First-principles data

compound, symmetry, system, theory, remark, result
"Mo(211) surface carrying 1.0 adsorbed bromine atoms per nm², with no termination before adsorption", -, "reaction Br(g) → Br(surface), 0.97 nm^2 surface supercell", rev-vdW-DF2//r2SCAN+rVV10, r2SCAN+rVV10 missed its lab check; r2SCAN+rVV10's magnetism here may be an artefact, ΔEr averaged over coverage from 0 to this value -4.24 eV
β-Si3N4(0001) with 6.0 F and 6.0 NH per nm², -, "C atom (bonded to 2 H, C and Al; one of 3 alike) of intact adsorbed AlEt3, coverage 0.67 per nm²", PBEsol ΔSCF on r2SCAN+rVV10 geometries, "its lab check passed, but had no case like this; at best metastable, as a reacted form is lower", "C 1s core ionization energy (relative to the vacuum level of the surface with no adsorbate, calibrated using one experimental peak) 288.30 eV"
interstitial Rh in amorphous Al3O3N, -, "q = 0, average of the lowest-energy sites of the cells", PBEsol on r2SCAN geometries, not checked against measurements; a learned potential made the glass, solution energy relative to bulk Rh 3.22 eV; solution energy relative to an isolated Rh atom -3.45 eV
the aqueous cleavage of the Si-N bond of Si(NHSiH3)2(NH2)-NHSiH3 (a cluster model of silicon nitride) by HF2⁻ with NH4⁺, -, "3 further explicit waters, etchant at 1 mol/L, its parts already together, associative path", r2SCAN-D4/SMD//B3LYP-D4, "this method missed its lab check; probably overstates the barrier, as another protonated group would leave first; ωB97M-V's Si-N barriers are far below those from measured etch rates", activation free energy at 25 °C (largest rise from the reactants or any earlier minimum) 44.6 kJ mol⁻¹; base-10 logarithm of the per-bond Eyring rate in s⁻¹ at 25 °C and a pre-associated etchant concentration of 1 mol L⁻¹ 5.0
outward diffusion of O at the TiN(100) surface, -, "1.4 O atoms/nm², from its most stable site up to 2.15 Å deep to that on the surface", r2SCAN+rVV10 + harmonic transition-state theory on rescaled rev-vdW-DF2 geometries and vibrations, not checked against measurements; a host atom moved far off its site, log10 k (k in s⁻¹) at 200 °C 12.1; log10 k (k in s⁻¹) at 300 °C 12.2; log10 k (k in s⁻¹) at 400 °C 12.3
"aminated monoclinic HfO2(001), with 3.8 bridging NH2 and 3.8 bridging OH per nm²", -, "O atom (in C6O6W; bonded to C, and to Hf of the surface) of reacted W(CO)6 (turned into C6H2NO6W (with NH2 from the slab, on Hf)), coverage 0.95 per nm²", PBEsol ΔSCF on r2SCAN+rVV10 geometries, "its lab check passed, but had no case like this; the surface is metastable, as it has a lower form; other products may be lower", "O 1s core ionization energy (relative to the vacuum level of the surface with no adsorbate, calibrated using one experimental peak) 537.54 eV; oxygen 1s core-electron binding energy shift (ΔCEBE) from the same level in the substrate 2.72 eV"
the reaction SiF2I* → SiF2* + I* on Si-terminated Mo5Si3(110), -, -, harmonic transition-state theory on r2SCAN+rVV10//rev-vdW-DF2, the same calculation in rev-vdW-DF2 missed its lab check on barriers, "log10(kf/s⁻¹) at 200 °C 10.0; log10(kf/s⁻¹) at 300 °C 10.4; log10(kf/s⁻¹) at 400 °C 10.7; log10(k_rev/s⁻¹) at 300 °C, per site at unit coverages 0.9"
"w-Al0.67Sc0.33N(0001) capacitor (Mo(110) electrodes, shorted, V = 0)", -, "8 cation planes thick, ordered alloy with zigzag chains of the rarer cation, bcc Mo strained to fit the film, abrupt single-domain model, with Pt in place of the metal of the electrode's first plane at its top interface", r2SCAN+rVV10, "not checked against measurements; an electrode reconstructed; such voltages were far off in lab checks, mostly with the wrong sign", "built-in voltage Vbi (top minus bottom electron barrier, D = 0) 0.56 V"
4H-SiC, P63mc, "C on Si's site next to Ti on Si's site, 4H polytype, charge -1, spin 1/2, on the quasi-cubic site of Si and the quasi-cubic site of Si, about C1 symmetry, nucleus: Si with 4 C at 1.83 to 1.90 Å, 3.16 Å from the atom with the most spin", PBEsol on HSE06 geometries, the isotropic part lacks core polarization, ²⁹Si isotropic hyperfine coupling constant -44.8 MHz; b(²⁹Si) (A∥ = a + 2b) -2.10 MHz
"hydrogen-terminated diamond(111), with every top C atom carrying one hydrogen atom", -, "reaction C-H* + ZnEt2 → C-ZnEt* + C2H6 (ligand exchange on a hydrogen-ended surface), periodic surface cell, 0.88 nm²", transition-state theory on ωB97M-V//r2SCAN+rVV10, not checked against measurements, "log10[k(300 °C)/s⁻¹], starting from the adsorbed state -12.4; log10[k(400 °C)/s⁻¹], starting from the adsorbed state -8.7"
HfZrO4, Pc, "Sb on Hf's site, polar orthorhombic phase, Hf and Zr in alternate (001) planes, charge 0, spin 1/2, about C1 symmetry, nucleus: Zr with 7 O at 2.05 to 2.31 Å, 3.6 Å from the atom with the most spin", HSE06, this charge is never the stable one, CQ(⁹¹Zr) -22.0 MHz; quadrupolar asymmetry parameter ηQ 0.63; Voronoi spin population of the atom 0.006 electrons; atomic d spin population ρd (PAW sphere) 0.005 electrons
clean Rh(111), -, "C atom (bonded to H and 2 C, and to Rh of the surface; one of 4 alike) of intact adsorbed RuCp2, 1.01 nm⁻² coverage", r2SCAN ΔSCF on r2SCAN+rVV10 geometries, "its lab check passed, but had no case like this; partly dissociated, with a bond stretched by over 18%; at best metastable, as a reacted form is lower", C 1s core-level binding energy relative to EF (calibrated against one experimental peak) 283.68 eV
OsAl, Pm-3m, "free-standing 2.33 nm thick (110) film, 11 atomic layers, 300 K, current along [1-10]", RPBE on rescaled r2SCAN geometries, not checked against measurements, G_ball/W (ΔEF = -0.2 eV) 28.9 G₀/nm; G_ball/W (ΔEF = -0.1 eV) 28.4 G₀/nm; G_ball/W (ΔEF = +0.1 eV) 27.5 G₀/nm; G_ball/W (ΔEF = +0.2 eV) 25.4 G₀/nm
an N vacancy with added S near the interface of SiO2 on the polar faces of GaN, -, "1.3 Å into the GaN from interface 1, the Ga face, (0001), of GaN against SiO2", r²SCAN, one site in one model; the defect moves or rebonds away from this site; includes a wider rearrangement of the stack; not checked against measurements, "binding energy Eb referenced to an isolated S atom, positive for a bound state, with the defect charge unchanged at 0 4.83 eV; binding energy Eb referenced to an isolated S atom, positive for a bound state, with the defect charge unchanged at -1 4.69 eV; Eb vs. free S atom (EF = Ec of GaN, > 0 if bound) 4.89 eV"
solid Fe(C9H14P)(C5H5) (C9H14P has SMILES CC(C)(C)[PH+]=C1C=CC=C1), -, "crystalline molecular solid of P212121 symmetry, 4 formula units per primitive unit cell", rev-vdW-DF2, this method missed its lab check on differences between like compounds; this functional's sublimation energies depend on the pseudopotentials, static sublimation energy without vibrational contributions 108.1 kJ mol⁻¹; sublimation enthalpy ΔH_sub at 298 K 103.1 kJ mol⁻¹; intermolecular cohesive energy (molecules fixed in their crystal conformation) 109.6 kJ mol⁻¹; energy change on relaxing an isolated molecule from its crystal geometry -1.5 kJ mol⁻¹
"(Ge)(O)(Si)Si dangling-bond center, with the DB on the central Si, near the SiO2/Si0.5Ge0.5(001) interface (Si0.5Ge0.5 coherently strained to Si)", -, "0.7 Å into the Si0.5Ge0.5 from interface 2, total charge 0, reaction: Si-H + H′2 → Si-H′ + HH′", r²SCAN, one path at one site in one model; the reactants have a lower arrangement; the products have a lower arrangement; only H's modes are counted; the same calculation in HSE06 missed its lab check, "forward-barrier shift from zero-point motion with hydrogen -0.062 eV; zero-point energy contribution to the forward reaction barrier for deuterium -0.044 eV; ZPE correction to the reverse activation energy (H) -0.052 eV; zero-point energy correction to the reverse barrier for deuterium -0.037 eV; zero-point vibrational energy (ZPVE) correction to the energy of reaction, with H -0.010 eV; zero-point energy contribution to ΔE of reaction, with deuterium -0.007 eV"
HF-induced Si–H bond breaking in the silicon model cluster Si(SiH3)3–H in water, -, "associative pathway, 6 additional explicit waters, etchant concentration 1 mol/L", ωB97M-V/SMD//B3LYP-D4, this method missed its lab check, "electronic energy change on forming the reactant complex from the isolated reactants -28.1 kJ mol⁻¹; electronic energy of TS1 (Si–F bond formation and 2 H transfers) relative to the separated reactants 24.7 kJ mol⁻¹; relative electronic energy of the adduct intermediate (separated reactants set to zero) 17.3 kJ mol⁻¹; ΔEel(TS2, Si–H cleavage + H transfer) vs. separated reactants 41.1 kJ mol⁻¹; ΔE_elec of the product complex vs. separated reactants -62.9 kJ mol⁻¹"
Pd2Si, P-62m, "Fe2P-type structure, in tension along [2-1-10], other stresses relaxed", r²SCAN, -, strain energy at 1% tensile strain 0.4 meV/atom; strain energy at 2.5% tensile strain 2.5 meV/atom; strain energy at 5% tensile strain 8.9 meV/atom; strain energy at 7.5% tensile strain 18.2 meV/atom; strain energy at 10% tensile strain 29.4 meV/atom; strain energy at 12.5% tensile strain 42.5 meV/atom
amorphous InZnO_x (In/Zn = 1/2), -, "In atom (bonded to 5 O; 2.68 Å from the defect) (the lower in coupling of 2 such) at interstitial H (charge -1; as a hydroxyl; nearest metals Zn at 2.5 Å, Zn at 2.6 Å, Zn at 2.6 Å, In at 2.7 Å and In at 2.7 Å)", LAK on r2SCAN geometries, "such values missed their lab check, which had only other elements; a learned potential made the glass; it may ionize in a larger cell; metals trap two of the electrons, and in HSE06 such forms are almost never as stable as charge +1; includes a lasting rearrangement of the glass", C_Q (e²qQ/h) of ¹¹⁵In 243 MHz
amorphous In-Ga oxide (In:Ga = 1:2), -, "O atom (bonded to 3 In and 1 Ga at 1.93 to 2.29 Å), defect-free, quenched sample 3", LAK on r2SCAN geometries, such values missed their lab check; a learned potential made the glass, ¹⁷O C_Q 2.22 MHz
ZnO (zinc oxide), "P63mc, hexagonal", "wurtzite-type, shear along [1-100] on (0001) superimposed on a constant 8 GPa hydrostatic pressure, other stresses relaxed, stress and strain excluding the hydrostatic preload", r²SCAN, -, ε⊥ (normal to the slip plane) at shear strain γ = 1.4% 0.0 %; ε⊥ (normal to the slip plane) at shear strain γ = 3.5% 0.1 %; ε⊥ (normal to the slip plane) at shear strain γ = 7% 0.2 %; ε⊥ (normal to the slip plane) at shear strain γ = 10.5% 0.3 %; ε⊥ (normal to the slip plane) at shear strain γ = 14% 0.5 %; ε⊥ (normal to the slip plane) at shear strain γ = 17.5% 0.6 %
RuSi (ruthenium silicide), "Pm-3m, cubic", "lithium on the silicon site, element-rich limits at μi = μi(pure element) or where a vacancy formation energy reaches zero, other compounds neglected", PBEsol on r2SCAN geometries, not checked against measurements; may not be converged with the cell's size, dissolution energy of Li from bulk Li (Ru-rich) -1.34 eV; dissolution energy of Li from bulk Li (Si-rich) -0.42 eV
"(-111) surface of monoclinic ZrO2, originally clean, then F-substituted (O replaced by 2 F, 6.8 per nm²)", -, "recoil ejection of ZrF from the surface, E_kick = 14.21 eV away from the surface along its normal, on ZrF as a whole incl. bridging ligands, single run, 4 Zr-O, 3 Zr-F and 1 F-Zr anchoring bonds, Zr 2.95 Å below the topmost atom, 1.33 nm² cell, 0 K, fragment tracked as kicked atoms with attached ligands, dissociated ones removed", r2SCAN molecular dynamics, "may be off, as the trajectory didn't conserve energy well", maximum restoring force on the departing fragment 6.06 eV/Å; rise of the departing fragment at the greatest force 0.59 Å
"w-Al0.67Sc0.33N(0001) capacitor (Pt(111) electrodes, shorted, V = 0)", -, "8 cation planes thick, ordered alloy with zigzag chains of the rarer cation, fcc Pt strained to fit the film, abrupt single-domain model, with 1 N removed and 1 O added for each outermost cation at its top interface, at the bottom electrode", RPBE on r2SCAN+rVV10 geometries, "the same calculation in r2SCAN+rVV10 missed its lab check; a band edge is near the Fermi level in r2SCAN+rVV10, so carriers may spill into the film; includes any change in the interface's bonding", change in electron Schottky barrier height on polarization reversal (P away from minus toward the electrode) -0.60 eV